First-principles data

hydroxylated (101) face of α-cristobalite SiO2 with 4.9 OH nm⁻² present as single silanols, band of the antisymmetric Si-O stretch of O bonded to C and Si (mixed with the O-C stretch of CH3 bonded to O; one mode per cell) at the reacting site after the step O-H* + SiPh(OMe)3 → O-SiPh(OMe)2* + MeOH, simulation cell of 1.6 nm²
functional: rev-vdW-DF2
remark: such values missed their lab check in r2SCAN+rVV10; the product may have lower forms
harmonic vibrational wavenumber ν̃: 778 cm^-1